Computed values

YbPdIr (space group Imma); PBEsol (remark: doubtful: two programs disagree under PBEsol); volume per atom 17.6 Å3/atom
Zr₄Pd₂BiSb₅ (space group I4̄2m, #121); HSE06; DOS within ~0.4 eV of E_F 0.419 states/eV per atom
Au₈Ag₃Ga₂ (space group Cmmm, #65); r2SCAN; ΔH_f -0.06 eV per atom
Mg3PdAu (space group Cmcm), (001) surface, 9.4 Å film; r2SCAN+rVV10; workfunction 4.18 eV